Formula	Space group	Theory	Result
Ba2HfO4	I4/mmm	r²SCAN	Ba-projected mean phonon frequency 103 cm-1; Hf-projected mean phonon frequency 166 cm-1; O-projected mean phonon frequency 348 cm-1
Sr2CdAs2	Cmc21	r2SCAN+rVV10	Sr-projected mean phonon frequency 113 cm-1; Cd-projected mean phonon frequency 101 cm-1; As-projected mean phonon frequency 139 cm-1